Calculated properties

* Ni2SrSi2 (space group I4/mmm): MACE-MPA-0 (machine-learned potential) lowest optical phonon at the zone centre (negative if imaginary) 96.57 cm⁻¹
* Zr2CTe (space group P6_3/mmc): HSE06 hybrid DFT lowest optical phonon at the zone centre (negative if imaginary) 93.56 cm⁻¹
* trifluorosilane (space group Cmc2_1): vdW-DF-cx lowest optical phonon at the zone centre (negative if imaginary) 60.05 cm⁻¹
* magnesium silicide (space group Fm-3m), -1.2% uniaxial strain along [001]: r2SCAN meta-GGA lowest optical phonon at the zone centre (negative if imaginary) 264.8 cm⁻¹